Computed values

- SiGe (No. 51), (100)-oriented surface, 7.9 Å film, hydrogen-capped: HSE06@PBE ionization energy 4.96 eV
- Al2NP (P3m1), (11-20) surface, 5.2 Å film: LAK ionization energy 5.66 eV
- SnPtSSe₃ (No. 6), two-dimensional (2D) nanosheet, 4 layers: hybrid DFT (HSE06) (remark: doubtful) ionization energy 5.13 eV
- alumotantite (aluminum orthotantalate), (010)-oriented surface, 17.1 Å film: DFT-PBE ionization energy 6.97 eV
- lead tin telluride PbSnTe₂ (No. 123), (110)-oriented surface, 9.7 Å film: HSE06@PBE ionization energy 4.37 eV
- molybdite (molybdic anhydride), two-dimensional (2D) nanosheet, 2 layers: DFT-PBE ionization energy 8.44 eV; vs expt.: MoO3 (Pnma): ionisation energy 9.5 eV
- c-elemental silicon, (001)-oriented surface, 20.5 Å film, hydrogen-capped: DFT-PBE ionization energy 4.83 eV
- Mg3P2 (P-3m1), (11-20) surface, 6.2 Å film: LAK ionization energy 4.85 eV